Crystal, Symmetry, System, Theory, Remark, Result
La2PdAu, Pmc21, -, r2SCAN meta-GGA, -, quadrupole coupling size (Au) 207 MHz; highest NQR line (Au) 112 MHz
amorphous Zr59Al15Si26 alloy (at.%), -, -, r2SCAN meta-GGA, a learned potential made the glass; the density missed its lab check, Young's modulus 114.934 GPa; mean coordination by solid-angle shells 11.843; mean bond length by solid-angle shells 3.033 Å
TiIrPdGa, I-4m2, -, r2SCAN meta-GGA, -, field gradient Vzz (Ir) -8.04 ×10²¹ V/m²; field gradient's asymmetry (Ir) 0.00
FePd5P, P4/mmm, -, r2SCAN+SOC, -, "orbital moments (spins along c, Fe) 0.065 μB; orbital moments (spins along a, Fe) 0.058 μB"
BaSr3Ga, C2/m, -, r2SCAN meta-GGA, -, quadrupole coupling size (Ga) 26.8 MHz; highest NQR line (Ga) 13.7 MHz
CoRh4Al5, P4/mmm, -, r2SCAN+SOC, -, "orbital moments (spins along a, Co) 0.024 μB"
V4Cr3Rh, P4/mmm, -, r2SCAN+SOC, -, "orbital moments (spins along c, Rh) 0.019 μB; orbital moments (spins along a, Rh) 0.020 μB"
BaSiAs2, I-42d, -, r2SCAN+rVV10, -, rms displacement along one axis at 298 K (Ba) 0.110 Å; rms displacement along one axis at 298 K (Si) 0.091 Å; rms displacement along one axis at 298 K (As) 0.102 Å
rhombohedral AgBiSe2, R-3m, Bi vacancy, HSE06 hybrid DFT, -, transition level above valence band (+1/-3) 0.14 eV; transition level below conduction band (+1/-3) 0.59 eV
Bi2TeSe2, R3m, hole carriers, r2SCAN+SOC, "The undoped crystal's own electrons and holes change the coefficient by 10 μV/K or more up to 10¹⁸ per cm³ at 300 K, up to 10¹⁹ at 600 K and up to 10²⁰ at 900 K, and the second set's often at heavier doping and lower temperature too. Those values, of which some even have their sign reversed, hang on the gap, and on giving electrons and holes the same relaxation time. r2SCAN usually makes a gap too narrow. HSE06 gives these bands a gap of 0.05 eV", Seebeck coefficient at 600 K (doping 1e+18 per cm³) 9 μV/K
Pd2AuSn4, C2/m, 197Au Mössbauer spectrum, r2SCAN meta-GGA, -, quadrupole splitting (Au) -1.33 mm/s; field gradient Vzz (Au) -11.4 ×10²¹ V/m²; field gradient's asymmetry (Au) 0.80
Mg3IrO6, R-3, "neutral iridium vacancy, 3a site (0, 0, 0), Ir-rich conditions", r2SCAN meta-GGA, -, unrelaxed formation energy 11.58 eV
Fe8Co2Ge, C2/m, -, r2SCAN+SOC, -, magnetic anisotropy constant 1.51 MJ/m³; magnetic anisotropy energy 0.12 meV per magnetic atom; magnetic anisotropy field 1.7 T; magnetic hardness parameter 0.61; bound on the energy product 1003 kJ/m³
Li2BaAs2, I4/mmm, -, r2SCAN shifted to the HSE06 gap, -, onset of direct absorption at 10 per μm 1.86 eV
MoTeO6, R-3, "tellurium-on-molybdenum antisite defect, μi fixed by the host's decomposition phases", r2SCAN with HSE06 band edges, "further charges may be stable; Its formation energy is below zero at every Fermi level, so either the crystal takes up this defect in bulk, or a competing phase that would limit it isn't listed", formation energy with Fermi level in mid gap -0.45 eV
K4Nb8SiO18(PO4)4, P-4m2, "tungsten replacing niobium, 4j position, fractional coordinates 0.31, 0, 0.3, at the defect's most favourable allowed chemical potentials", r2SCAN with HSE06 band edges, "further charges may be stable; By its imaginary polar vibration the perfect crystal would distort at 0 K, and these numbers are for the undistorted form", formation energy with Fermi level in mid gap -1.10 eV
BaFeN3, Cmcm, -, r2SCAN+SOC, -, "orbital moments (spins along b, Fe) 0.023 μB; orbital moments (spins along a, Fe) 0.017 μB"
ScFeNiSi2, I-4m2, -, r2SCAN meta-GGA, -, Curie Weiss temperature -100 K
Rb2CaPd3F12, P-1, -, r2SCAN meta-GGA, -, volume 16.5 Å³ per atom
HfPdAu, I4mm, -, r2SCAN meta-GGA, -, field gradient Vzz (Au) -18.6 ×10²¹ V/m²; field gradient's asymmetry (Au) 0.00; quadrupole coupling size (Au) 246 MHz; highest NQR line (Au) 123 MHz
AuF, P21/m, -, r2SCAN+rVV10, -, field gradient Vzz (Au) 3.89 ×10²¹ V/m²; field gradient's asymmetry (Au) 0.11; quadrupole coupling size (Au) 51.5 MHz; highest NQR line (Au) 25.8 MHz
FeAl12, Im-3, -, r2SCAN meta-GGA, -, Neel temperature 410 K; mean field temperature 458 K; Curie Weiss temperature -237 K; magnon bandwidth 292 meV
TlBiS2, R-3m, bismuth interstitial, r2SCAN+rVV10 with HSE06 band edges, further charges may be stable, zero phonon line (hole capture at charge +2) 0.42 eV; relaxation energy (hole capture at charge +2) 0.32 eV; mean phonon energy (hole capture at charge +2) 12 meV; classical barrier to nonradiative capture (hole capture at charge +2) 0.01 eV
Ca2ScIrO6, P21/c, -, r2SCAN meta-GGA, -, field gradient Vzz (Ir) -5.03 ×10²¹ V/m²; field gradient's asymmetry (Ir) 0.64; quadrupole coupling size (Ir) 99.2 MHz; highest NQR line (Ir) 52.8 MHz